r²SCAN predicts that Ba3AlO5 [I4/mcm] has an electrons per atom (filled shells, Ba 5p) of 5.9, a band centre from the Fermi level (filled shells, Ba 5p) of -10.61 eV, an electrons per atom (filled shells, Al 3p) of 0.7, a band centre from the Fermi level (filled shells, Al 3p) of -2.38 eV, an electrons per atom (filled shells, O 2p) of 5.3 and a band centre from the Fermi level (filled shells, O 2p) of -1.40 eV.
r2SCAN+rVV10 gives C14H12CuN4O4 [P21/c] an electrons per atom (filled shells, Cu 3d) of 9.3, a band centre from the valence band top (filled shells, Cu 3d) of -2.27 eV, an electrons per atom (filled shells, C 2p) of 2.6, a band centre from the valence band top (filled shells, C 2p) of -5.64 eV, an electrons per atom (filled shells, O 2p) of 4.7 and a band centre from the valence band top (filled shells, O 2p) of -3.70 eV.